Computed values

chromium silicide (Cr3Si) in Pm-3n, cubic, random distribution of silicon vacancies, 6.2 per 100 lattice sites, or 25% of the Si sites / r²SCAN on PBEsol geometries / rough proportion of the projected density of states (PDOS) at the Fermi energy due to chromium: 100 % / rough proportion of the projected density of states (PDOS) at the Fermi energy due to silicon: 0.0 %
Rh in Fm-3m, cubic, randomly distributed N interstitials, 5.8 per 100 lattice sites / r²SCAN on PBEsol geometries / rough proportion of the projected density of states (PDOS) at the Fermi energy due to rhodium: 100 % / rough proportion of the projected density of states (PDOS) at the Fermi energy due to nitrogen: 0.0 %
OsAl in Pm-3m, randomly placed Al vacancies, 6.1 per 100 lattice sites, or 12% of the Al sites / r²SCAN on PBEsol geometries / rough proportion of the projected density of states (PDOS) at the Fermi energy due to aluminum: 0.0 % / rough proportion of the projected density of states (PDOS) at the Fermi energy due to osmium: 100 %
Ti3Al intermetallic in P63/mmc, hexagonal, Ti randomly substituted for Al, 6.2 per 100 lattice sites, or 25% of the Al sites / r²SCAN on PBEsol geometries / rough proportion of the projected density of states (PDOS) at the Fermi energy due to titanium: 99 % / rough proportion of the projected density of states (PDOS) at the Fermi energy due to aluminum: 1 %
IrAl intermetallic in Pm-3m, cubic, randomly distributed O interstitials, 11.8 per 100 lattice sites / r²SCAN on PBEsol geometries (remark: a cell changed shape, which a film might not allow; not fully relaxed) / rough proportion of the projected density of states (PDOS) at the Fermi energy due to iridium: 94 % / rough proportion of the projected density of states (PDOS) at the Fermi energy due to aluminum: 3 % / rough proportion of the projected density of states (PDOS) at the Fermi energy due to oxygen: 4 %
rhodium silicide (RhSi) in Pnma, orthorhombic, random distribution of rhodium vacancies, 12.0 per 100 lattice sites, or 24% of the Rh sites / r²SCAN on PBEsol geometries / rough proportion of the projected density of states (PDOS) at the Fermi energy due to silicon: 18 % / rough proportion of the projected density of states (PDOS) at the Fermi energy due to rhodium: 82 %
amorphous Zr2Si, melt-quenched / r²SCAN on PBEsol geometries (remark: a learned potential made the glass) / approx. PDOS_Zr(EF)/ΣPDOS(EF): 95 % / approx. PDOS_Si(EF)/ΣPDOS(EF): 5 %
non-crystalline Ru2Si, melt-quenched / r²SCAN on PBEsol geometries (remark: a learned potential made the glass) / approx. PDOS_Ru(EF)/ΣPDOS(EF): 98 % / approx. PDOS_Si(EF)/ΣPDOS(EF): 2 %
tantalum nitride (TaN) in P-6m2, hexagonal, Cl randomly substituted for N, 11.8 per 100 lattice sites, or 24% of the N sites / r²SCAN on PBEsol geometries (remark: the lattice partly rebuilt itself on relaxing; a cell changed shape, which a film might not allow; not fully relaxed) / rough proportion of the projected density of states (PDOS) at the Fermi energy due to tantalum: 92 % / rough proportion of the projected density of states (PDOS) at the Fermi energy due to nitrogen: 6 % / rough proportion of the projected density of states (PDOS) at the Fermi energy due to chlorine: 2 %
Al3Zr in I4/mmm, randomly placed Al vacancies, D023 structure, 5.8 per 100 lattice sites, or 8% of the Al sites / r²SCAN on PBEsol geometries / rough proportion of the projected density of states (PDOS) at the Fermi energy due to zirconium: 77 % / rough proportion of the projected density of states (PDOS) at the Fermi energy due to aluminum: 23 %
Al5W intermetallic in P6322, hexagonal, random distribution of aluminum vacancies, 6.2 per 100 lattice sites, or 8% of the Al sites / r²SCAN on PBEsol geometries (remark: many defects may have changed form on relaxing) / rough proportion of the projected density of states (PDOS) at the Fermi energy due to aluminum: 27 % / rough proportion of the projected density of states (PDOS) at the Fermi energy due to tungsten: 73 %
nickel silicide (NiSi) in Pnma, orthorhombic, random distribution of nickel vacancies, 12.0 per 100 lattice sites, or 24% of the Ni sites / r²SCAN on PBEsol geometries (remark: a cell changed shape, which a film might not allow) / rough proportion of the projected density of states (PDOS) at the Fermi energy due to nickel: 74 % / rough proportion of the projected density of states (PDOS) at the Fermi energy due to silicon: 26 %
osmium silicide (OsSi) in Pm-3m, cubic, chemical (antisite) disorder, long-range order parameter 0.75, where 1 is ordered and 0 random / r²SCAN on PBEsol geometries (remark: run without spin, though such a defect may be magnetic; the lattice partly rebuilt itself on relaxing) / rough proportion of the projected density of states (PDOS) at the Fermi energy due to silicon: 13 % / rough proportion of the projected density of states (PDOS) at the Fermi energy due to osmium: 87 %
Al3Sc in Pm-3m, randomly placed interstitial N atoms, 5.8 per 100 lattice sites / r²SCAN on PBEsol geometries / rough proportion of the projected density of states (PDOS) at the Fermi energy due to scandium: 64 % / rough proportion of the projected density of states (PDOS) at the Fermi energy due to aluminum: 32 % / rough proportion of the projected density of states (PDOS) at the Fermi energy due to nitrogen: 4 %
cobalt silicide (CoSi) in P213, cubic, randomly distributed H interstitials, 3.1 per 100 lattice sites / r²SCAN on PBEsol geometries / rough proportion of the projected density of states (PDOS) at the Fermi energy due to cobalt: 94 % / rough proportion of the projected density of states (PDOS) at the Fermi energy due to silicon: 6 % / rough proportion of the projected density of states (PDOS) at the Fermi energy due to hydrogen: 0.0 %
titanium carbide (TiC) in Fm-3m, cubic, N randomly substituted for C, 12.0 per 100 lattice sites, or 24% of the C sites / r²SCAN on PBEsol geometries / rough proportion of the projected density of states (PDOS) at the Fermi energy due to titanium: 80 % / rough proportion of the projected density of states (PDOS) at the Fermi energy due to carbon: 15 % / rough proportion of the projected density of states (PDOS) at the Fermi energy due to nitrogen: 5 %
amorphous Mo54Si36O10, melt-quenched / r²SCAN on PBEsol geometries (remark: a learned potential made the glass) / approx. PDOS_Mo(EF)/ΣPDOS(EF): 94 % / approx. PDOS_Si(EF)/ΣPDOS(EF): 4 % / approx. PDOS_O(EF)/ΣPDOS(EF): 2 %
nickel silicide (NiSi2) in Fm-3m, cubic, chemical (antisite) disorder, long-range order parameter 0.50, where 1 is ordered and 0 random / r²SCAN on PBEsol geometries (remark: a cell changed shape, which a film might not allow; not fully relaxed) / rough proportion of the projected density of states (PDOS) at the Fermi energy due to nickel: 67 % / rough proportion of the projected density of states (PDOS) at the Fermi energy due to silicon: 33 %
Ta in Im-3m, cubic, Si randomly substituted for Ta, 6.0 per 100 lattice sites / r²SCAN on PBEsol geometries / rough proportion of the projected density of states (PDOS) at the Fermi energy due to tantalum: 100 % / rough proportion of the projected density of states (PDOS) at the Fermi energy due to silicon: 0.0 %
non-crystalline Ru20Si80, melt-quenched / r²SCAN on PBEsol geometries (remark: not fully relaxed; a learned potential made the glass) / approx. PDOS_Ru(EF)/ΣPDOS(EF): 56 % / approx. PDOS_Si(EF)/ΣPDOS(EF): 44 %
non-crystalline Rh35Si65, melt-quenched / r²SCAN on PBEsol geometries (remark: a learned potential made the glass) / approx. PDOS_Rh(EF)/ΣPDOS(EF): 71 % / approx. PDOS_Si(EF)/ΣPDOS(EF): 29 %
platinum silicide (PtSi) in Pnma, orthorhombic, random distribution of platinum vacancies, 12.0 per 100 lattice sites, or 24% of the Pt sites / r²SCAN on PBEsol geometries (remark: the perfect host distorts too; a cell changed shape, which a film might not allow) / rough proportion of the projected density of states (PDOS) at the Fermi energy due to silicon: 32 % / rough proportion of the projected density of states (PDOS) at the Fermi energy due to platinum: 68 %
Ni2Al3 intermetallic in P-3m1, trigonal, randomly distributed O interstitials, 12.0 per 100 lattice sites, begun on the site that a DFT search chose / r²SCAN on PBEsol geometries (remark: the interstitials may not be on their most stable site; many interstitials left their starting site; not fully relaxed) / rough proportion of the projected density of states (PDOS) at the Fermi energy due to aluminum: 14 % / rough proportion of the projected density of states (PDOS) at the Fermi energy due to nickel: 81 % / rough proportion of the projected density of states (PDOS) at the Fermi energy due to oxygen: 5 %
molybdenum silicide (MoSi2) in I4/mmm, tetragonal, randomly distributed N interstitials, 12.2 per 100 lattice sites / r²SCAN on PBEsol geometries (remark: not fully relaxed) / rough proportion of the projected density of states (PDOS) at the Fermi energy due to molybdenum: 84 % / rough proportion of the projected density of states (PDOS) at the Fermi energy due to silicon: 10 % / rough proportion of the projected density of states (PDOS) at the Fermi energy due to nitrogen: 5 %
Mo in Im-3m, cubic, randomly distributed H interstitials, 6.0 per 100 lattice sites / r²SCAN on PBEsol geometries / rough proportion of the projected density of states (PDOS) at the Fermi energy due to molybdenum: 100 % / rough proportion of the projected density of states (PDOS) at the Fermi energy due to hydrogen: 0.0 %
titanium nitride (TiN) in Fm-3m, cubic, random distribution of titanium vacancies, 2.9 per 100 lattice sites, or 6% of the Ti sites / r²SCAN on PBEsol geometries / rough proportion of the projected density of states (PDOS) at the Fermi energy due to titanium: 89 % / rough proportion of the projected density of states (PDOS) at the Fermi energy due to nitrogen: 11 %
CuAl2 intermetallic in I4/mcm, tetragonal, chemical (antisite) disorder, long-range order parameter 0.51, where 1 is ordered and 0 random / r²SCAN on PBEsol geometries (remark: the lattice partly rebuilt itself on relaxing; a cell changed shape, which a film might not allow) / rough proportion of the projected density of states (PDOS) at the Fermi energy due to copper: 56 % / rough proportion of the projected density of states (PDOS) at the Fermi energy due to aluminum: 44 %
Mo5Si3 in I4/mcm, randomly placed Si atoms on Mo sites, 6.2 per 100 lattice sites, or 10% of the Mo sites / r²SCAN on PBEsol geometries / rough proportion of the projected density of states (PDOS) at the Fermi energy due to silicon: 3 % / rough proportion of the projected density of states (PDOS) at the Fermi energy due to molybdenum: 97 %
hafnium silicide (HfSi) in Pnma, orthorhombic, chemical (antisite) disorder, long-range order parameter 0.75, where 1 is ordered and 0 random / r²SCAN on PBEsol geometries (remark: the lattice partly rebuilt itself on relaxing; a cell changed shape, which a film might not allow) / rough proportion of the projected density of states (PDOS) at the Fermi energy due to hafnium: 86 % / rough proportion of the projected density of states (PDOS) at the Fermi energy due to silicon: 14 %
Pt2Al3 intermetallic in P-3m1, trigonal, random distribution of aluminum vacancies, 6.0 per 100 lattice sites, or 10% of the Al sites / r²SCAN on PBEsol geometries / rough proportion of the projected density of states (PDOS) at the Fermi energy due to aluminum: 19 % / rough proportion of the projected density of states (PDOS) at the Fermi energy due to platinum: 81 %
Pd2Al3 intermetallic in P-3m1, trigonal, Pd randomly substituted for Al, 6.0 per 100 lattice sites, or 10% of the Al sites / r²SCAN on PBEsol geometries / rough proportion of the projected density of states (PDOS) at the Fermi energy due to aluminum: 18 % / rough proportion of the projected density of states (PDOS) at the Fermi energy due to palladium: 82 %
tungsten nitride (W2N) in I41/amd, tetragonal, random distribution of nitrogen vacancies, 3.1 per 100 lattice sites, or 9% of the N sites / r²SCAN on PBEsol geometries / rough proportion of the projected density of states (PDOS) at the Fermi energy due to tungsten: 94 % / rough proportion of the projected density of states (PDOS) at the Fermi energy due to nitrogen: 6 %